Fe9O10 in #2, neutral Fe interstitial (Fe_i), 38 atoms/cell by PBEsol (remark: not the ground state) → density of states N(E) averaged over approximately EF ± 0.4 eV 0.676 states/eV per atom, spin polarization near EF -54.96 %, M_tot per cell 77.68 μB, maximum atom-resolved spin moment 3.572 μB
CsK2CdF5 in Immm, neutral F vacancy (next to 1 Cd), 36-atom cell, from the pure elements by HSE06 (remark: doubtful: it includes the strain energy of another functional's geometry) → formation energy 5.47 eV
Ca2Rh2SnSiN2 in #11 by vdW-DF2 → density of states N(E) averaged over approximately EF ± 0.4 eV 0.248 states/eV per atom
Sb2Se2Te in #166, Al-on-Sb substitution (AlSb), on 1 of 26 sublattice sites by PBE0 → calculated widest gap in the density of states around EF 1.532 eV, calculated highest occupied to lowest unoccupied eigenvalue gap 1.532 eV
Hf6Ni2CO in #12 by PBEsol → density of states N(E) averaged over approximately EF ± 0.4 eV 0.535 states/eV per atom, isotropic shear modulus μ (Hill approximation) 92.85 GPa, Young's modulus (Voigt–Reuss–Hill average) 236.7 GPa, highest Γ-point phonon frequency of the simulation cell 594.2 cm^-1, energy relative to the composition-weighted average of Hf3NiC and Hf3NiO in their Cmcm forms -23.31 meV/atom, Poisson's ratio νH in the Hill approximation 0.275
(11-20)-oriented Pd3AuSn6 surface in #166, 8.8 Å thick by TM (remark: doubtful) → density of states N(E) averaged over approximately EF ± 0.2 eV 0.450 states/eV per atom
Ti4IrRh in P4/mmm by rSCAN → density of states N(E) averaged over approximately EF ± 0.4 eV 0.527 states/eV per atom
(110)-oriented CoPtNi3 surface in #107, 5.5 Å thick by HISS → work function φ 4.38 eV